DFT results

At the r²SCAN level, SmCsO2 (P63/mmc) shows a formation energy from the elements of -2.82 eV/atom.
According to r2SCAN+rVV10, laurionite-type barium hydroxide iodide has a formation energy from the elements of -2.10 eV/atom.
According to r²SCAN, lutetium orthoaluminate (LuAlO3) (R3c) has a formation energy from the elements of -3.56 eV/atom.
At the r²SCAN level, Co2YB2C (I4/mmm) shows a formation energy from the elements of -0.42 eV/atom.
At the r²SCAN level, TaLiTeO6 (P21) shows a formation energy from the elements of -2.08 eV/atom.
According to r²SCAN, Be2Ni2Ca (I4/mmm) has a formation energy from the elements of -0.05 eV/atom.
At the r²SCAN level, Ga3Ta5Ti2C4 (P63/mmc) shows a formation energy from the elements of -0.70 eV/atom.
At the r2SCAN+D4 level, 2H-tungsten telluride shows a formation energy from the elements of -0.06 eV/atom. Experimentally, WTe2 (Pmn21) has a formation enthalpy of -38 kJ/mol (single crystal, 298.15 K, fluorine combustion calorimetry).
At the GGA-PBE level, MgCaP2S6 (P312) shows a formation energy from the elements of -0.90 eV/atom.
At the GGA-PBE level, CoBaO2 (P3121) shows a formation energy from the elements of -1.68 eV/atom.
At the GGA-PBEsol level, Chevrel-phase Mo6LiSe8 shows a formation energy from the elements of -0.63 eV/atom.
At the HSEsol level, NaKRbSb (P-3m1) shows a formation energy from the elements of -0.49 eV/atom.
At the r²SCAN level, NiTi2 (I4/mcm) shows a formation energy from the elements of -0.26 eV/atom. As measured, NiTi2 (Fd-3m) has a formation enthalpy of -20 kcal/mol (298 K).
According to GGA-PBE, Hf5Nb2Te4 (I4mm) has a formation energy from the elements of -0.51 eV/atom.
At the GGA-PBE level, Li2ZrS3 (C2/m) shows a formation energy from the elements of -1.52 eV/atom.
At the r²SCAN level, Na3H6B (Cc) shows a formation energy from the elements of -0.32 eV/atom.
According to r²SCAN, AlCu5Pt4 (P4/m) has a formation energy from the elements of -0.38 eV/atom.
At the r2SCAN+rVV10 level, In2LiAsSe2 (I-4m2) shows a formation energy from the elements of -0.80 eV/atom.
At the r²SCAN level, RhFe5Si2 (P-4m2) shows a formation energy from the elements of -0.32 eV/atom.
At the r²SCAN level, VLa2LiO6 (R-3) shows a formation energy from the elements of -3.19 eV/atom.
At the r2SCAN+U level, MnCaO2Cl (C2/m) shows a formation energy from the elements of -2.53 eV/atom.
According to r²SCAN, Rh3La4 (I-43d) has a formation energy from the elements of -0.74 eV/atom.
According to GGA-PBE, Pd5Rh2Ru (R-3m) has a formation energy from the elements of 0.01 eV/atom.
According to r2SCAN+U, WCrO3F3 (P1) has a formation energy from the elements of -2.51 eV/atom.